Task: estimate the PET-OMAD-S (machine-learned potential) result for Ti₁₅In₆Bi₂As [Fmmm].
Answer: G_VRH 41.78 GPa, modulus of elasticity (Hill average) 110.8 GPa, highest phonon frequency at q = 0 for the cell used in the calculation 253.3 cm^-1, energy of mixing ΔE_mix (reference states: Ti₅In₂Bi and Ti₅In₂As, both in space group I4/mmm) 6.822 meV atom⁻¹, Poisson's ratio (Voigt–Reuss–Hill average) 0.327 and polycrystalline longitudinal elastic wave velocity vl 4.688 km/s

Q: What does Stillinger-Weber (force field) give for Cd2Zn3S2Te3 [R3m]?
A: The G_VRH is 27.77 GPa, the modulus of elasticity (Hill average) is 72.80 GPa, the elastic stiffness constant C11 is 106.6 GPa, the elastic stiffness constant C12 is 48.13 GPa, the elastic stiffness constant C13 is 40.94 GPa and the elastic stiffness constant C33 is 104.3 GPa.

Task: estimate the PET-MAD-S 1.6 (machine-learned potential) result for Zr₅BN₄ [I4/m].
Answer: G_VRH 152.6 GPa, modulus of elasticity (Hill average) 372.2 GPa, elastic stiffness constant C11 461.6 GPa, elastic stiffness constant C12 114.3 GPa, elastic stiffness constant C13 86.31 GPa and elastic stiffness constant C33 490.9 GPa

Q: What does MACE-MPA-0 (machine-learned potential) give for Hf6PdRhCo2Cu2Al6 [P-6]?
A: The G_VRH is 55.76 GPa, the modulus of elasticity (Hill average) is 148.4 GPa, the elastic stiffness constant C11 is 220.7 GPa, the elastic stiffness constant C12 is 88.99 GPa, the elastic stiffness constant C13 is 133.3 GPa and the elastic stiffness constant C33 is 161.6 GPa.

Task: estimate the DFT-HSE06 result for cubic CaGeO₃ perovskite.
Answer: G_VRH 134.8 GPa, modulus of elasticity (Hill average) 332.1 GPa, elastic stiffness constant C11 360.8 GPa, elastic stiffness constant C12 128.9 GPa, elastic stiffness constant C44 149.1 GPa and Poisson's ratio (Voigt–Reuss–Hill average) 0.232
In experiments on CaGeO3 (perovskite, Pnma), the shear modulus is 109 GPa (isotropic aggregate).

Q: What does PET-OMat-S (machine-learned potential) give for Co₃Ni₂Ag [P6̄m2]?
A: The G_VRH is 66.19 GPa, the modulus of elasticity (Hill average) is 175.4 GPa, the elastic stiffness constant C11 is 283.5 GPa, the elastic stiffness constant C12 is 137.5 GPa, the elastic stiffness constant C13 is 93.60 GPa and the elastic stiffness constant C33 is 288.3 GPa.

Task: estimate the DFT-PBEsol result for BaFeTeO6 [P312] (remark: doubtful).
Answer: G_VRH 43.04 GPa, modulus of elasticity (Hill average) 113.0 GPa, elastic stiffness constant C11 209.9 GPa, elastic stiffness constant C12 98.87 GPa, elastic stiffness constant C13 55.60 GPa and elastic stiffness constant C33 120.8 GPa

Q: What does HSE12s give for chalcopyrite ZnGeP2 [I-42d]?
A: The G_VRH is 54.66 GPa, the modulus of elasticity (Hill average) is 134.9 GPa, the elastic stiffness constant C11 is 135.3 GPa, the elastic stiffness constant C12 is 57.01 GPa, the elastic stiffness constant C13 is 60.22 GPa and the elastic stiffness constant C33 is 135.0 GPa.